BaYPt4 (F-43m) | r²SCAN | crystal density: 14.02 g/cc | energy relative to competing phases: 131 meV atom⁻¹ | E_coh per atom: 5.71 eV/atom | electronic DOS g(EF): 0.73 per eV per atom
MnGeO4 (Pbcn) | r2SCAN+rVV10 | crystal density: 5.85 g/cc | energy relative to competing phases: 58 meV atom⁻¹ | E_coh per atom: 5.06 eV/atom
BaLa2NiO5 (P4/nmm) | r2SCAN+U | crystal density: 6.71 g/cc | energy relative to competing phases: 50 meV atom⁻¹
Sr8O7(O2) (C2/c) | r²SCAN | crystal density: 4.94 g/cc | energy relative to competing phases: 40 meV atom⁻¹ | E_coh per atom: 5.13 eV/atom
silicon diphosphate (P63/m), ISPIN = 1 | r²SCAN | crystal density: 2.92 g/cc | E_coh per atom: 5.61 eV/atom; vs measured: SiP2O7 (AIII, monoclinic, P21/c): density 3.046 g/cm³ (single crystal, X-ray density, X-ray diffraction)
Pb3Bi24ThTe24S4 (R3m) | r²SCAN | crystal density: 7.68 g/cc | energy relative to competing phases: 68 meV atom⁻¹ | E_coh per atom: 2.73 eV/atom | electronic DOS g(EF): 0.28 per eV per atom
CrMn11P23N (P1) | r²SCAN | crystal density: 4.69 g/cc | energy relative to competing phases: 89 meV atom⁻¹ | E_coh per atom: 3.75 eV/atom | electronic DOS g(EF): 0.14 per eV per atom
Hf3TiPoTe (P4mm) | r2SCAN+D4 | crystal density: 10.26 g/cc | electronic DOS g(EF): 0.573 per eV per atom
Zn2Ge3Ta2O13 (P-1) | r²SCAN | crystal density: 7.30 g/cc | energy relative to competing phases: 67 meV atom⁻¹ | E_coh per atom: 5.55 eV/atom
Th5Be4Ga2Ge2Si3 (P-6m2) | r²SCAN | crystal density: 8.07 g/cc | energy relative to competing phases: 35 meV atom⁻¹ | E_coh per atom: 5.15 eV/atom | electronic DOS g(EF): 0.20 per eV per atom
Pd2Te3 (R-3m) | r2SCAN+rVV10 | crystal density: 8.39 g/cc | energy relative to competing phases: 21 meV atom⁻¹ | E_coh per atom: 3.62 eV/atom | electronic DOS g(EF): 0.35 per eV per atom
HfSiAs (P4/nmm) | r²SCAN | crystal density: 8.84 g/cc | energy relative to competing phases: 23 meV atom⁻¹ | E_coh per atom: 5.41 eV/atom | electronic DOS g(EF): 0.30 per eV per atom